Simulation summary

Hf4VC5 in R-3m, v_C^0 center (site 2 of 3), 30-atom cell by r²SCAN => mean outward shift of the defect site's first shell of neighbours 0.181 Å, largest shift of a host atom 0.278 Å